First-principles data

| Compound | Case | Functional | Remark | Result |
|---|---|---|---|---|
| hydroxyl-covered monoclinic ZrO2(-111) with a bridging OH density of 4.5 × 10¹⁴ cm⁻² | surface Zr atom (bonded to 6 O, and to O of the adsorbate; 1.3 Å below the adsorbate-free surface's top heavy atom) beside reacted dicobalt hexacarbonyl tert-butylacetylene (rearranged), adsorbate coverage of 0.75 per nm² | r2SCAN ΔSCF on r2SCAN+rVV10 geometries | its lab check passed, but had no case like this; its calibration, in a metal, may not carry over; other products may be lower; less sure for a transition metal in a compound | BE(Zr 3d5/2) relative to E_vac of the surface prior to adsorption (single-line experimental calibration) 186.20 eV |
| pristine C54 TiSi2(001) | Zr atom (bonded to 4 N, and to Si of the surface) of intact adsorbed Zr(NMe2)4, adsorbate coverage of 0.64 per nm² | RPBE ΔSCF on r2SCAN+rVV10 geometries | its lab check passed, but had no case like this; the thin slab distorts; the surface is metastable, as it has a lower form; its calibration, in a metal, may not carry over; a bond of the surface opens; less sure for a transition metal in a compound | Zr 3d5/2 binding energy (referenced to the Fermi level, calibrated to one measured line) 180.37 eV |